First-principles data

amorphous-phase InGaZnO₄, O atom (bonded to 3 In and 1 Ga; 2.25 Å from the defect) at an O vacancy holding two H (charge +2; as one H on metal and a hydroxyl; the missing O was bonded to 2 Ga and 1 Zn; nearest metals Ga at 2.0 Å, Zn at 2.1 Å, Ga at 2.5 Å, Ga at 3.1 Å and In at 3.4 Å); DFT (r2SCAN) (remark: not checked against measurements; a learned potential made the glass; without the cell's charged background, about 0.2 eV higher per unit of positive charge; with the core hole its sign may differ); O 1s XPS binding energy shift (initial-state approximation) referenced to the mean of all O sites in the defect-free film: 0.28 eV; O 1s binding energy shift without final-state effects, relative to the same atom in the absence of the defect: 0.21 eV